Calculated properties

| Crystal | Symmetry | System | Theory | Remark | Result |
|---|---|---|---|---|---|
| Au2 Ru1 Se3 | Pm, monoclinic | - | r²SCAN+rVV10 | - | largest site-resolved magnetic moment 0.15 μB; magnetisation μ0M 0.00 T; magnitude of the spin polarisation P at the Fermi energy 7 %; energy advantage of parallel spin alignment over the best alternative arrangement 4 meV per magnetic atom |
| Ba3B2 | I4/mmm | - | r2SCAN | - | crystallographic density Dx 3.52 g cm⁻³; cohesive energy (E_coh) 3.72 eV atom⁻¹; total DOS at the Fermi energy 0.33 per eV per atom |
| As1 C5 Mn2 Ti4 | P6₃/mmc, hexagonal | - | PBEsol | - | largest site-resolved magnetic moment 1.17 μB; magnetisation μ0M 0.00 T; magnitude of the spin polarisation P at the Fermi energy 0.00 %; energy advantage of parallel spin alignment over the best alternative arrangement -41 meV per magnetic atom |
| Al2 Ge1 Mn2 Ru1 | P4/mmm, tetragonal | (001) face | r2SCAN | - | surface energy 1.12 J m⁻² |
| V9InSn2 | Cmcm | (010) surface | r2SCAN | - | surface energy 1.48 J m⁻² |
| Fe1 Mn1 O6 Sc2 | P2₁/m, monoclinic | - | r²SCAN+U | - | formation enthalpy -2.90 eV atom⁻¹ |
| O6 Tc2 Ti1 | Pbcn, orthorhombic | - | r²SCAN+U | - | formation enthalpy -2.25 eV atom⁻¹ |
| FeRhO3 | R3c | - | r²SCAN+U | - | mean atomic volume 10.4 Å3/atom |
| Al1 Na3 O12 Os2 Si2 | I4₁/acd, tetragonal | - | r2SCAN | - | calculated direct gap Eg^dir 0.96 eV |
| Li1 Ni3 O6 | C2/m, monoclinic | - | r²SCAN+U+rVV10 | - | incompressibility 88 GPa |
| Mg1 O5 Pd1 Y2 | Pc, monoclinic | - | r2SCAN | - | mean atomic volume 13.4 Å3/atom |
| Cs4AuSn3 | I-4 | - | r2SCAN | - | crystallographic density Dx 5.02 g cm⁻³; energy above the convex hull of competing phases 21 meV/atom; cohesive energy (E_coh) 2.36 eV atom⁻¹ |
| Al1 Cr1 Cu2 O4 | P3̄m1, trigonal | - | r²SCAN+U | - | mean atomic volume 10.4 Å3/atom |
| C4 Ca1 Mn4 | I4/m, tetragonal | - | r2SCAN | - | shear modulus μ 79 GPa; Young's modulus (Y) 200 GPa |
| Cr2 Mn6 Nb3 Zr1 | Cm, monoclinic | (111) face | r2SCAN | - | surface energy 2.35 J m⁻² |
| Ag1 Sb2 Ta1 Te6 | P1̄, triclinic | no spin | r²SCAN+rVV10 | - | mean atomic volume 29.4 Å3/atom |
| Mg2SiO3(OH)2 | P31m | (0001) surface | r²SCAN+rVV10 | may be polar | surface energy 0.58 J m⁻² |
| Cd1 F1 K1 O1 | P6₃mc, hexagonal | - | r²SCAN+rVV10 | - | mean atomic volume 17.5 Å3/atom |
| Al1 Ge1 Se1 | P2/m, monoclinic | - | r²SCAN+rVV10 | the crystal is unstable | reaction energy for release of solid selenium 1.66 eV per Se atom |
| Ba4 O18 Sn3 Sr2 Tc3 | P4/mbm, tetragonal | - | HSE06 | - | formation enthalpy -2.25 eV atom⁻¹ |
| In6B | Pm | - | r2SCAN | - | calculated band gap 0.00 eV |
| O4 Ru1 Ti1 | P2₁/c, monoclinic | - | r2SCAN | - | mean atomic volume 10.4 Å3/atom |
| C1 Ca1 Ta1 W1 | P4/nmm, tetragonal | - | r2SCAN | - | mean atomic volume 17.0 Å3/atom |
| Ga1 N3 Y2 | Pnma, orthorhombic | - | r2SCAN | - | magnetization M 0.00 Bohr magnetons per atom |
| Fe1 Ir2 Mn3 | Amm2, orthorhombic | - | r2SCAN | - | formation enthalpy -0.31 eV atom⁻¹ |
| Al1 Fe1 Ga1 N4 Sc1 | I4/mmm, tetragonal | - | r2SCAN | - | formation enthalpy -0.82 eV atom⁻¹ |
| Ag1 F6 P1 | Fm3̄m, cubic | - | r2SCAN | - | crystallographic density Dx 3.11 g cm⁻³; energy above the convex hull of competing phases 34 meV/atom; cohesive energy (E_coh) 3.86 eV atom⁻¹ |
| Ba5Zr2P3 | P-6m2 | - | r2SCAN | - | crystallographic density Dx 3.66 g cm⁻³; energy above the convex hull of competing phases 260 meV/atom; cohesive energy (E_coh) 3.89 eV atom⁻¹; total DOS at the Fermi energy 0.49 per eV per atom |
| CsCl-type TiCo | - | (211) face | r2SCAN | - | surface energy 2.64 J m⁻² |
| Hf1 Si6 | Pmn2₁, orthorhombic | - | r2SCAN | - | magnetization M 0.00 Bohr magnetons per atom |
| Mo1 Nb2 O6 | Pna2₁, orthorhombic | - | HSE06 | - | magnetization M 0.00 Bohr magnetons per atom |
| N4 Sc2 Sn3 | P3̄m1, trigonal | - | r²SCAN+rVV10 | - | calculated direct gap Eg^dir 0.87 eV |